First-principles data

## pristine W(110), reaction [C3H2N2]H* + HfCl4 → [C3H2N2]HfCl3* + HCl at a full inhibitor layer of imidazole (bound by imidazole → C3H3N2* + ½ H2; 6.1 per nm²), supercell area 1.48 nm², p_gas = 10 Pa
transition-state theory on r²SCAN+rVV10 results
remark: not checked against measurements; with estimated vibrations
Arrhenius Ea of the reaction from the adsorbed state at 250 °C: 1.98 eV
log10 of the prefactor of the reaction from the adsorbed state in s⁻¹ at 250 °C: 13.1
log10 k_fwd (k_fwd in s⁻¹, adsorbed reactant) at 250 °C: -6.0
decadic logarithm of the reverse reaction rate constant, k in s⁻¹, at 250 °C: 10.7
log10 of the reactive sticking probability at 250 °C: -13.8

## bare Cu(111), reaction [C4H9S]* + HfCp(OMe)3 → OMe* + [C4H9S]Hf(C5H5)(OMe)2 (HfCp(OMe)3 = (cyclopentadienyl)trimethoxohafnium) at a full inhibitor layer of butanethiol (bound by BuSH → C4H9S* + ½ H2; 6.1 per nm²), less one molecule per cell,, 1.48 nm² cell, gas at 10 Pa
transition-state theory on optB88-vdW//r²SCAN+rVV10 results
remark: not checked against measurements; from a constrained structure, not a true saddle; with estimated vibrations
Arrhenius Ea of the reaction from the adsorbed state at 250 °C: 3.39 eV
log10 k_fwd (k_fwd in s⁻¹, adsorbed reactant) at 250 °C: -22.1
log10 of the reactive sticking probability at 250 °C: -31.4

## clean TiN(100), reaction GaMe3 → GaMe2* + Me* (GaMe3 = trimethylgallium) at a full inhibitor layer of aniline (bound by aniline → C6H6N* + ½ H2; 4.5 per nm²), less one molecule per cell,, supercell area 1.78 nm², p_gas = 10 Pa
transition-state theory on r²SCAN+rVV10 results
remark: not checked against measurements; from a constrained structure, not a true saddle; with estimated vibrations
Arrhenius Ea of the reaction from the adsorbed state at 250 °C: 0.35 eV
log10 of the prefactor of the reaction from the adsorbed state in s⁻¹ at 250 °C: 10.6
log10 k_fwd (k_fwd in s⁻¹, adsorbed reactant) at 250 °C: 7.3
decadic logarithm of the reverse reaction rate constant, k in s⁻¹, at 250 °C: 12.1
log10(r_fwd / s⁻¹) per site at 250 °C, reverse reaction neglected: 2.3

## a-HfO2 with a surface OH coverage of 6.7 per nm², reaction O-H* + HfCp(OMe)3 → O-Hf(C5H5)(OMe)2* + MeOH (HfCp(OMe)3 = (cyclopentadienyl)trimethoxohafnium) at a full inhibitor layer of (dimethylamino)trimethylsilane (bound by SiMe3(NMe2) + H* → SiC3H9* + C2H7N; 2.5 per nm²), less one molecule per cell,, supercell area 1.19 nm², p_gas = 10 Pa
transition-state theory on ωB97M-V//r²SCAN+rVV10 results
remark: not checked against measurements; one patch of a glass that a learned potential made; with estimated vibrations
Arrhenius Ea of the reaction from the adsorbed state at 250 °C: 0.99 eV
log10 k_fwd (k_fwd in s⁻¹, adsorbed reactant) at 250 °C: 3.5
log10 of the reactive sticking probability at 250 °C: -3.9

## pristine Ru(10-10), reaction MoF6 → MoF5* + F*, supercell area 0.92 nm², p_gas = 10 Pa
transition-state theory on rev-vdW-DF2//r²SCAN+rVV10 results
remark: this method missed its lab check on sticking probabilities; its electronic state is in doubt; r2SCAN+rVV10's magnetism here may be an artefact
Arrhenius Ea of the reaction from the adsorbed state at 250 °C: 0.16 eV
log10 k_fwd (k_fwd in s⁻¹, adsorbed reactant) at 250 °C: 11.8
decadic logarithm of the reverse reaction rate constant, k in s⁻¹, at 250 °C: 6.3
log10 of the reactive sticking probability at 250 °C: 0.0

## methyl-terminated amorphous SiO2 with residual OH (2.8 Si-CH3 and 1.4 OH per nm²), a model of SiOCH, reaction O-H* + Si(NCO)4 → O-Si(NCO)3* + HNCO at a full inhibitor layer of (dimethylamino)trimethylsilane (bound by SiMe3(NMe2) + H* → SiC3H9* + C2H7N; 0.7 per nm²), supercell area 1.45 nm², p_gas = 10 Pa
transition-state theory on r²SCAN+rVV10 results
remark: not checked against measurements; one patch of a glass that a learned potential made; the slab may have a lower form; with estimated vibrations
Arrhenius Ea of the reaction from the adsorbed state at 250 °C: 1.70 eV
log10 of the prefactor of the reaction from the adsorbed state in s⁻¹ at 250 °C: 11.0
log10 k_fwd (k_fwd in s⁻¹, adsorbed reactant) at 250 °C: -5.4
decadic logarithm of the reverse reaction rate constant, k in s⁻¹, at 250 °C: -4.0
activation energy from the local Arrhenius slope for gaseous product desorption at 250 °C: 0.29 eV
log₁₀ of the Arrhenius prefactor for desorption of the gaseous reaction product, in s⁻¹, at 250 °C: 15.3

## Mo(110), with half a layer of O in threefold hollows (2×1), reaction MoF6 → MoF5* + F*, 1.12 nm² cell, gas at 10 Pa
transition-state theory on optB88-vdW//r²SCAN+rVV10 results
remark: r2SCAN+rVV10 missed its lab check on sticking probabilities; from a constrained structure, not a true saddle; includes a rearrangement of the surface; its electronic state is in doubt; with estimated vibrations
Arrhenius Ea of the reaction from the adsorbed state at 250 °C: 0.58 eV
log10 k_fwd (k_fwd in s⁻¹, adsorbed reactant) at 250 °C: 7.8
log10(r_fwd / s⁻¹) per site at 250 °C, reverse reaction neglected: 4.2

## a-Si3N4 with an areal density of 4.3 per nm² for NH2 and 4.3 per nm² for NH, reaction [C5H7O2]* + Mo(C6H6)2 → [C5H7O2]Mo(C6H6)* + C6H6 at a full inhibitor layer of acetylacetone (enol) (bound by Hacac + NH2* → C5H7O2* + NH3; 3.4 per nm²), supercell area 1.16 nm², p_gas = 10 Pa
transition-state theory on rev-vdW-DF2//r²SCAN+rVV10 results
remark: not checked against measurements; from a constrained structure, not a true saddle; its edge-sharing tetrahedra may be unusually reactive; one patch of a glass that a learned potential made; the slab has a lower form; the top may be a constrained point on the way into the layer; with estimated vibrations
Arrhenius Ea of the reaction from the adsorbed state at 250 °C: 1.63 eV
log10 k_fwd (k_fwd in s⁻¹, adsorbed reactant) at 250 °C: -3.5

## NH2/H-terminated Si(100)-(2×1) (one of each per dimer, all NH2 on the same side of the dimer row), reaction [C4H9S]* + MoO2Cl2 → Cl* + [C4H9S]MoO2Cl at a full inhibitor layer of butanethiol (bound by BuSH + NH2* → C4H9S* + NH3; 3.4 per nm²), supercell area 1.18 nm², p_gas = 10 Pa
transition-state theory on r²SCAN+rVV10 results
remark: not checked against measurements; an unconfirmed saddle; with estimated vibrations
Arrhenius Ea of the reaction from the adsorbed state at 400 °C: 1.25 eV
log10 of the prefactor of the reaction from the adsorbed state in s⁻¹ at 400 °C: 10.4
log10 k_fwd (k_fwd in s⁻¹, adsorbed reactant) at 400 °C: 1.0
decadic logarithm of the reverse reaction rate constant, k in s⁻¹, at 400 °C: 2.5
log10 of the reactive sticking probability at 400 °C: -13.4